Calculated properties

D03-ordered Fe3Al by DFT-PBE -> volume 11.8 Å³ per atom
Co4Si3B (R3, rhombohedral) by DFT-r2SCAN -> volume 10.0 Å³ per atom
elpasolite Cs2KInF6 by DFT-r2SCAN -> volume 19.9 Å³ per atom
Ta4Co2N (Fd-3m) by DFT-r2SCAN -> volume 13.8 Å³ per atom
Li7CuF9 (C2) by DFT-r2SCAN -> volume 8.8 Å³ per atom
TiS2I2 (C2/m, monoclinic) by r2SCAN+rVV10 -> volume 28.9 Å³ per atom
ScIr3Si2 (Imma), no spin by DFT-r2SCAN -> volume 15.5 Å³ per atom
Li3NiMn2O6 (C2, monoclinic) by r2SCAN+U -> volume 8.6 Å³ per atom
Ta2VRe (Fm-3m), no spin by DFT-r2SCAN -> volume 15.9 Å³ per atom
AsN3S12Cl4 (Cm, monoclinic) by r2SCAN+D4 -> volume 27.2 Å³ per atom
CaVO3 (P4mm, tetragonal) by r2SCAN+U -> volume 11.4 Å³ per atom
Rh2AlPb (P6_3/mmc, hexagonal) by DFT-r2SCAN -> volume 17.2 Å³ per atom
PbIn2Te4 (P-3m1) by r2SCAN+rVV10 -> volume 37.0 Å³ per atom
irarsite (IrAsS) (P2_13, cubic) by DFT-PBE -> volume 16.6 Å³ per atom
NbSe2I2 (P-1, triclinic) by DFT-PBE -> volume 35.6 Å³ per atom
HfV2S4 (P21212) by DFT-r2SCAN -> volume 18.2 Å³ per atom